A neutral vacant H site in CdH2O2 (P-3m1, #164) (30-atom supercell, elemental reference states) was studied in SevenNet-0 (machine-learned potential) (remark: doubtful: it includes the strain energy of another functional's geometry), where its defect formation energy equals 1.96 eV.

Within HSE06@PBE, an atomically thin sheet of ordered GaSe0.5S0.5 (P-3m1, #164) (3-layer-thick film) is found to have a theoretical VBM–CBM gap of 2.37 eV.

ordered Sn0.5Ge0.5S0.5Se0.5 (R3m, #160) was studied in GGA-PBE (remark: doubtful), where its directional harmonic mean hole mass ⟨1/m_h*⟩⁻¹ equals 0.270 m_0.

S substituting for P in BaCd2P2 (P-3m1) (1 in 12) was studied in SevenNet-l3i5 (machine-learned potential), where its substitution energy E_sub equals -0.98 eV.

Within GGA-PBEsol, a sheet of GeSe is found to have a unit-cell edge length a of 3.942 Å, a lattice constant b of 4.051 Å and a vertical height h between the lowest and highest atoms of 2.657 Å.

The (101) surface of Cu2TlTe2 (I4/mmm, #139) (slab thickness = 7.8 Å) was studied in SevenNet-0 (machine-learned potential), where its surface energy equals 0.14 J/m2.

The (11-20) surface of NaBiF4 (R-3m, #166) (slab thickness = 4.1 Å) was studied in GGA-PBEsol (remark: doubtful: it includes the strain energy of another functional's geometry), where its surface energy equals 0.22 J/m2.

The (010) surface of PdBiSb (P-1, #2) (slab thickness = 10.9 Å) was studied in GGA-PBE, where its density of states within about 0.2 eV of the Fermi energy equals 0.470 states/eV per atom.

The (010) surface of PdCdO3 (Cc, #9) (slab thickness = 7.1 Å) was studied in HSE, where its work function Φ equals 6.94 eV.

Within HSE, the (100) surface of Al5P2As3 (I-4m2) (5.9 Å film) is found to have a theoretical VBM–CBM gap of 1.00 eV.

As measured, CdS (P63mc) has a band gap of 2.4 eV (bulk). Within PBE0@PBE, wurtzite CdS is found to have a theoretical minimum vertical band gap of 2.868 eV.

The (11-20) surface of PbSi2 (P3m1, #156) (slab thickness = 6.3 Å) was studied in RPBE (remark: doubtful), where its work function Φ equals 4.34 eV.